Simulation summary

Ba3Hf2O7 [I4/mmm, No. 139] | r2SCAN meta-GGA | modulus of rigidity: 75 GPa | elastic modulus: 189 GPa
Ta13O33 [C2/m, No. 12] | r2SCAN meta-GGA | modulus of rigidity: 69 GPa | elastic modulus: 184 GPa
Mn7Pd9 [I4/mmm, No. 139] | r2SCAN meta-GGA | modulus of rigidity: 67 GPa | elastic modulus: 175 GPa
CsAgTeS3 [P21/c, No. 14] | r2SCAN+rVV10 | modulus of rigidity: 11 GPa | elastic modulus: 29 GPa
Ca3Te2Se [P63/mmc, No. 194] | r2SCAN+rVV10 | modulus of rigidity: 28 GPa | elastic modulus: 69 GPa
W10Sb3Se17 [Pm, No. 6] | r2SCAN+rVV10 | modulus of rigidity: 31 GPa | elastic modulus: 77 GPa
InSn2Bi [Pmmn, No. 59] | r2SCAN+rVV10 | modulus of rigidity: 24 GPa | elastic modulus: 64 GPa
Cd2TiTe4 [I-4] | r2SCAN+rVV10 | modulus of rigidity: 11 GPa | elastic modulus: 29 GPa